First-principles data

Ta₂Tl (I4/mmm) | MACE-MPA-0 (machine-learned potential) (remark: without LO-TO splitting) | highest Γ-point phonon frequency 86 cm^-1
IrPdO4 (Cmmm) | SevenNet-0 (machine-learned potential) (remark: without LO-TO splitting) | highest Γ-point phonon frequency 660 cm^-1
BaLaAl2O6 (Fm-3m) | DFT (PBEsol) (remark: without LO-TO splitting) | highest Γ-point phonon frequency 707 cm^-1
Pd₄CuGaP (P4/mmm) | hybrid DFT (HSE06) (remark: without LO-TO splitting) | highest Γ-point phonon frequency 314 cm^-1
InAl₃N₃As (Pm) | SevenNet-0 (machine-learned potential) (remark: without LO-TO splitting) | highest Γ-point phonon frequency 624 cm^-1
ordered Hg₀.₅Cd₀.₅S (Cm), lattice fixed to that of HgZnS₂ | DFT (r2SCAN) (remark: without LO-TO splitting) | highest Γ-point phonon frequency 359 cm^-1
AuBiOTe (P4/nmm), lattice fixed to that of AgBiOTe | DFT (PBEsol) (remark: without LO-TO splitting) | highest Γ-point phonon frequency 355 cm^-1
InAu₂AsS₄ (P1), P = 6 GPa | DFT (r2SCAN) (remark: without LO-TO splitting) | highest Γ-point phonon frequency 380 cm^-1
InAl₄BP₆ (P3m1) | DFT (r2SCAN) (remark: without LO-TO splitting) | highest Γ-point phonon frequency 726 cm^-1
Hf₂RhAu₃ (P4mm) | SevenNet-0 (machine-learned potential) (remark: without LO-TO splitting) | highest Γ-point phonon frequency 160 cm^-1
Sc₃As₂S (Immm), (100) in-plane biaxial strain of -1% | DFT (r2SCAN) (remark: without LO-TO splitting) | highest Γ-point phonon frequency 289 cm^-1
ScHfN₂ (R3̄m) | DFT (PBEsol) (remark: without LO-TO splitting) | highest Γ-point phonon frequency 593 cm^-1